Simulation summary

Task: estimate the r²SCAN+rVV10 with HSE06 band edges result for a vertical ZrNBr/TiNBr heterostructure of monolayers.
Answer: CBO (ZrNBr relative to TiNBr) 0.943 eV

Q: What does r²SCAN+rVV10 give for Ruddlesden-Popper Ba$_2$ZrS$_4$ (001) deposited on monoclinic TaON (100)?
A: The ideal work of separation (W$_{sep}$) is 1.10 J m-2, the minimum distance across the interface d$_{min}$ is 2.55 angstrom and the interface dipole is -1.57 eV.

Q: What does r²SCAN+rVV10 give for NiAl (110) deposited on Al-terminated 312 MAX-type Ti$_3$AlC$_2$ (0001)?
A: The separation work is 2.93 J m-2, the work of adhesion (limited to the metal's work of cohesion) is 2.93 J m-2, the contact angle (CA) is 62.3 deg and the metal–substrate distance is 2.08 angstrom.

Task: estimate the r²SCAN+rVV10 with HSE06 band edges result for a fcc Ag (111) contact on trigonal CdAs$_2$O$_6$ (10$\bar{1}$1), coincidence cell 3 (remark: this method failed a lab check: a barrier's change between two metals on one substrate).
Answer: Schottky barrier Φ$_n$ 0.511 eV and Schottky barrier Φ$_p$ 3.71 eV